gas-phase reaction AlH2(tBu) → AlH + isobutane by ωB97M(2)//PBE0-D3(BJ) (remark: not checked against measurements) -> ΔH(298 K) of reaction 84.9 kJ mol⁻¹
gas-phase reaction B(nPr)3 → BH(nPr)2 + propene by PBE0-D3(BJ) (remark: not checked against measurements) -> ΔH(298 K) of reaction 133.6 kJ mol⁻¹, entropy of reaction at 298 K and 1 bar 185 J/(mol K)
gas-phase reaction AlH(N(CH3)2)2 → Al(N(CH3)2)2 + H by r2SCAN-D4//PBE0-D3(BJ) (remark: not checked against measurements) -> enthalpy change for the reaction at 298 K 346.1 kJ mol⁻¹
the gas-phase reaction SiCl3(NHiPr) → SiHCl3 + HN=CMe2 by ωB97M-V//PBE0-D3(BJ) (remark: not checked against measurements) -> ΔH(298 K) of reaction 157.6 kJ mol⁻¹, Δ_rG (298 K, 1 bar) 107 kJ mol⁻¹, Δ_rG (500 K, 1 bar) 71 kJ mol⁻¹, Δ_rG (700 K, 1 bar) 35 kJ mol⁻¹
gas-phase reaction GeCl4 + HCOOH → GeCl3OCHO + HCl by CCSD(T)//ωB97X-D3(BJ) -> molar reaction enthalpy Δ_rH at T = 298 K 26.4 kJ mol⁻¹
gas-phase reaction AsMe3 + NH3 → AsMe2(NH2) + CH4 by CCSD(T)//PBE0-D3(BJ) (remark: not checked against measurements) -> ΔH(298 K) of reaction -5.5 kJ mol⁻¹
gas-phase reaction InMe2(StBu) → InMe2(SH) + Me2C=CH2 by CCSD(T)//PBE0-D3(BJ) (remark: not checked against measurements) -> ΔH(298 K) of reaction 67.6 kJ mol⁻¹
gas-phase reaction V(NHtBu)4 → V(NH2)(NHtBu)3 + Me2C=CH2 by PBE0-D3(BJ) (remark: not checked against measurements) -> ΔH(298 K) of reaction 81.3 kJ mol⁻¹, entropy of reaction at 298 K and 1 bar 196 J/(mol K)
gas-phase reaction Mo(iPr-amd)3 + NH3 → Mo(NH2)(iPr-amd)2 + HiPr-amd, iPr-amd: N,N'-diisopropylacetamidinato by ωB97M(2)//PBE0-D3(BJ) (remark: not checked against measurements; a ground state's spin is unsure) -> ΔH(298 K) of reaction 126.8 kJ mol⁻¹
gas-phase reaction Al(C2H5)Cl2 → Al(CH2)Cl2 + CH3 by rev-vdW-DF2//PBE0-D3(BJ) (remark: not checked against measurements) -> enthalpy change for the reaction at 298 K 347.1 kJ mol⁻¹
gas-phase abstraction Ir(MeCp)(chd) + OH → Ir(cyclo[C(CH2)CHCHCHCH])(chd) + H2O, chd: 1,3-cyclohexadiene by ωB97M-V//ωB97X-D3(BJ) (remark: this method missed its lab check on transition metals' reaction enthalpies) -> molar reaction enthalpy Δ_rH at T = 298 K -100.4 kJ mol⁻¹, Gibbs free energy of reaction at 100 °C and 1 bar -102.9 kJ mol⁻¹, Gibbs free energy of reaction at 200 °C and 1 bar -103.6 kJ mol⁻¹, Gibbs free energy of reaction at 300 °C and 1 bar -104.5 kJ mol⁻¹, Gibbs free energy of reaction at 400 °C and 1 bar -105.4 kJ mol⁻¹
the gas-phase reaction Si2Cl6 + NH3 → Si(SiCl3)Cl2(NH2) + HCl by PBE0-D3(BJ) -> ΔH(298 K) of reaction 22.9 kJ mol⁻¹, entropy of reaction at 298 K and 1 bar 19 J/(mol K)
gas-phase protolysis Al(CH3CH(CH3)O)(CH3)2 + HCl → Al(CH3)2Cl + CH3CH(CH3)OH by r2SCAN-D4//ωB97X-D3(BJ) -> molar reaction enthalpy Δ_rH at T = 298 K -27.9 kJ mol⁻¹
the gas-phase reaction Co(iPr-dad)2 → Co(CH3CH(CH3)NCHCHNCHCH3)(iPr-dad) + CH3, iPr-dad: 1,4-diisopropyl-1,4-diazabutadiene by PBE0-D3(BJ) (remark: not checked against measurements) -> enthalpy change for the reaction at 298 K 215.1 kJ mol⁻¹, entropy of reaction at 298 K and 1 bar 188 J/(mol K)
gas-phase reaction Ta(CH3)3Cl2 → Ta(CH3)Cl2 + C2H6 by ωB97M(2)//PBE0-D3(BJ) (remark: not checked against measurements; a ground state's spin is unsure) -> enthalpy change for the reaction at 298 K 168.5 kJ mol⁻¹
gas-phase oxidative-addition pathway from MoBr4 + H2 to MoH2Br4 by ωB97M-V//ωB97X-D3(BJ) (remark: this method missed its lab check on transition metals' reaction enthalpies) -> molar reaction enthalpy Δ_rH at T = 298 K 157.2 kJ mol⁻¹, Gibbs free energy of reaction at 100 °C and 1 bar 201.5 kJ mol⁻¹, Gibbs free energy of reaction at 200 °C and 1 bar 213.3 kJ mol⁻¹, Gibbs free energy of reaction at 300 °C and 1 bar 225.1 kJ mol⁻¹, Gibbs free energy of reaction at 400 °C and 1 bar 236.9 kJ mol⁻¹